First-principles data

[hybrid DFT (HSE06)] cubic TiAuIn intermetallic (space group F-43m, #216): calculated band gap = 0.71 eV